First-principles data

Sr2CuO2(CO3) (I4/m) | r2SCAN | B0: 96 GPa
Ba2IrAuN (P4/mmm) | r²SCAN+rVV10 | B0: 75 GPa
TaVW2 (F-43m) | r2SCAN | B0: 256 GPa
C13H11BrN2O (P-1) | r²SCAN+rVV10 | B0: 12 GPa
Sc2ZnIn3 (Fmmm) | r2SCAN | B0: 75 GPa
Sr2Pd2In (C2/c) | r2SCAN | B0: 55 GPa
Zr4N3 (I4/mmm) | r2SCAN | B0: 217 GPa
NdRhIn (P-62m) | r2SCAN | B0: 98 GPa
CmSi2 (I4_1/amd) | r2SCAN | B0: 88 GPa
C2H4F2O6Pb2S2 (C2/c) | r²SCAN+rVV10 | B0: 49 GPa
WMo6Cr (P4/mmm) | r2SCAN | B0: 253 GPa
Sr2GaSiP (P2_1/m) | r²SCAN+rVV10 | B0: 41 GPa
KInS2 (C2/c) | r²SCAN+rVV10 | B0: 29 GPa
hexagonal holmium oxide | r2SCAN | B0: 161 GPa [expt.: Ho2O3 (Ia-3): bulk modulus = 134 GPa (293 K)]
Ca2In3Ge2 (Cmmm) | r2SCAN | B0: 44 GPa
NaVO2 (C2/m) | r²SCAN+U | B0: 127 GPa
Sc8SbTe3 (Pm) | r2SCAN | B0: 73 GPa
cobalt metastannate (R-3) | r²SCAN+U | B0: 174 GPa
Y2HfIr3 (P4/mmm) | r2SCAN | B0: 158 GPa
Zr8Sn (I4/mmm) | r2SCAN | B0: 98 GPa
BiPd2F8 (C2/m) | r²SCAN+rVV10 | B0: 48 GPa
Ca2Pt7InP3 (I-4m2) | r2SCAN | B0: 163 GPa
CdSnBi2 (I-42d) | r²SCAN+rVV10 | B0: 36 GPa
Mg4In3Sn2 (P-1) | r2SCAN | B0: 47 GPa
Rh3ZnAl2 (P4/mmm) | r2SCAN | B0: 209 GPa
TmMgGa (P-62m) | r2SCAN | B0: 68 GPa
ZrCu2Al5 (I4/mmm) | r2SCAN | B0: 121 GPa
Y4Ir2Au (R-3m) | r2SCAN | B0: 101 GPa
Ca4AgIn12 (Im-3m) | r2SCAN | B0: 45 GPa
Zr2TiN3 (Immm) | r2SCAN | B0: 265 GPa
SrNiPtAl5 (Imm2) | r2SCAN | B0: 86 GPa
Rb2NaBiF6 (Fm-3m) | r2SCAN | B0: 39 GPa